Computed values

## In3BN2P2 (space group P3m1), -2.4% biaxial strain in the (0001) plane
TPSS results
electronic DOS in a window of about ±0.2 eV centered on the Fermi energy: 0.118 states/eV per atom

## intermetallic LaCu₅ (space group #216)
DFT (PBEsol) results
V/N: 14.8 Å^3/atom

## intermetallic Co₃Ga (space group #225)
DFT (PBEsol) results
net spin moment: 0.98 Bohr magnetons per atom

## yttrium barium silver oxide YBa₂Ag₃O₆ (space group #123), pressure: 8 GPa
HSE06 hybrid DFT results
electronic DOS in a window of about ±0.4 eV centered on the Fermi energy: 0.078 states/eV per atom

## Co3Cu2 (space group R-3m)
PBEsol+DMFT results
theoretical bandgap energy: 0.00 eV

## L12 PtNi3 (space group Pm-3m), spins alternating (111) planes
HSE06 hybrid DFT results
theoretical bandgap energy: 0.00 eV

## intermetallic Co₄CuNiAl₂ (space group #65)
DFT (PBEsol) results
V/N: 11.1 Å^3/atom

## Sc4ZrNi5 (space group P4/mmm)
DFT (PBEsol) results
formation enthalpy: -0.47 eV per atom